First-principles data

compound & space group & functional & ΔH$_{f}$ [eV per atom] \\
\hline
monoclinic YO$_{2}$H & - & r2SCAN+rVV10 & -2.92 \\
scandium copper lead phosphide (ScCu$_{2}$PbP$_{2}$) & P$\bar{3}$m1, no. 164 & r2SCAN & -0.59 \\
Sr-Ti-Rh compound SrTiRh & P4/nmm, no. 129 & r2SCAN & -0.46 \\
Ni-In compound NiIn$_{2}$ & Fm$\bar{3}$m, no. 225 & r2SCAN+rVV10 & -0.18 \\
half-Heusler LaPtBi & F-43m & PBE & -1.04 \\
potassium lithium tantalum telluride (KLi$_{2}$TaTe$_{4}$) & I$\bar{4}$2m, no. 121 & r2SCAN+rVV10 & -0.76 \\
ordered W$_{0.5}$Mo$_{0.5}$O$_{3}$ & P$\bar{1}$, no. 2 & r2SCAN+rVV10 & -2.21 \\
Nd-Co-Al compound NdCoAl$_{4}$ & Pmma, no. 51 & r2SCAN & -0.51 \\
Y$_{3}$H$_{5}$Se & P4/nmm, no. 129 & r2SCAN+rVV10 & -1.07 \\
NaAsSeS & Cc, no. 9 & r2SCAN+rVV10 & -0.69 \\
NiNdBN & P4/nmm, no. 129 & r2SCAN & -1.07 \\
TiTl$_{2}$TeO$_{6}$ & R3, no. 146 & r2SCAN+rVV10 & -1.78 \\
Cs-Lu-In compound CsLu$_{4}$In$_{5}$ & P4/mmm, no. 123 & PBE & -0.29 \\
Ba-Ni compound BaNi & P6$_{3}$/mmc, no. 194 & PBE & 0.01 \\
Ca-Lu-Pt compound CaLuPt$_{2}$ & Fm$\bar{3}$m, no. 225 & r2SCAN & -1.13 \\
Th-Ir compound Th$_{2}$Ir & P6/mmm, no. 191 & r2SCAN+rVV10 & -0.48 \\